First-principles data

r²SCAN with half a core hole run on amorphous oxide of In and Zn in the atomic ratio 1:2, O atom (neighbours Zn at 2.04 Å (which has 4 O), Zn at 2.08 Å (4 O), In at 2.19 Å (4 O), In at 2.20 Å (6 O); 2.49 Å from the defect) at an O vacancy (charge +2; the missing O was bonded to 4 In; nearest metals In at 2.4 Å, In at 2.4 Å, In at 2.5 Å, In at 2.7 Å and Zn at 3.0 Å), convolved with a 1 eV broadening function, energies calibrated on the observed peak of ZnO (remark: such values missed their lab check; a learned potential made the glass; the structure isn't a minimum in HSE06) finished: E_onset (O K-edge, σ = 0.25 Mb) = 531.28 eV, spectral centroid Ec of the oxygen K-edge absorption in the range 528 to 548 eV = 538.16 eV, O K-edge XAS peak position (1st of 2 peaks) = 533.9 eV, energy of the 2nd of 2 maxima in the oxygen K-edge X-ray absorption spectrum = 538.5 eV
LAK with a full core hole on r²SCAN geometries run on amorphous In-Ga-Zn-O (In:Ga:Zn = 2:1:2), O atom (of a hydroxyl; neighbours Ga at 1.98 Å (which has 4 O), In at 2.24 Å (5 O), In at 2.31 Å (6 O); H at 1.031 Å; 1.03 Å from the defect) at interstitial H (charge +1; as a hydroxyl; nearest metals In at 2.6 Å, In at 2.7 Å, Ga at 2.7 Å, In at 2.8 Å and In at 3.0 Å), convolved with a 1 eV broadening function, energies calibrated on the observed peak of ZnO (remark: such values missed their lab check; a learned potential made the glass) finished: E_onset (O K-edge, σ = 0.25 Mb) = 532.92 eV, spectral centroid Ec of the oxygen K-edge absorption in the range 528 to 548 eV = 539.93 eV, O K-edge XAS peak position (1st of 2 peaks) = 534.4 eV, energy of the 2nd of 2 maxima in the oxygen K-edge X-ray absorption spectrum = 540.2 eV
r²SCAN with half a core hole run on InGaZnO₄ (amorphous, low density, 4.75 g/cm³), O atom (neighbours Ga at 1.83 Å (which has 3 O), In at 2.03 Å (5 O), Zn at 2.10 Å (4 O); 3.14 Å from the defect) at an O vacancy (charge 0; the missing O was bonded to 1 In, 1 Ga and 1 Zn; nearest metals In at 1.6 Å, Ga at 1.7 Å, Zn at 1.8 Å, In at 3.7 Å and Zn at 4.0 Å), convolved with a 1 eV broadening function, energies calibrated on the observed peak of ZnO (remark: such values missed their lab check; a learned potential made the glass) finished: E_onset (O K-edge, σ = 0.25 Mb) = 530.48 eV, spectral centroid Ec of the oxygen K-edge absorption in the range 528 to 548 eV = 538.61 eV, O K-edge XAS peak position (1st of 3 peaks) = 531.3 eV, energy of the 2nd of 3 maxima in the oxygen K-edge X-ray absorption spectrum = 536.8 eV, position of the 3rd of 3 oxygen K-edge X-ray absorption peaks = 539.2 eV
LAK with a full core hole on r²SCAN geometries run on amorphous oxide of In and Zn in the atomic ratio 2:1, O atom (neighbours Zn at 1.97 Å (which has 4 O), In at 2.05 Å (6 O), In at 2.15 Å (5 O), Zn at 2.30 Å (5 O)), melt-quench model no. 1, without defects, 1 eV smearing, energy calibration from the experimental ZnO peak position (remark: such values missed their lab check; a learned potential made the glass) finished: E_onset (O K-edge, σ = 0.25 Mb) = 531.58 eV, spectral centroid Ec of the oxygen K-edge absorption in the range 528 to 548 eV = 538.19 eV, O K-edge XAS peak position (1st of 3 peaks) = 533.4 eV, energy of the 2nd of 3 maxima in the oxygen K-edge X-ray absorption spectrum = 537.2 eV, position of the 3rd of 3 oxygen K-edge X-ray absorption peaks = 539.3 eV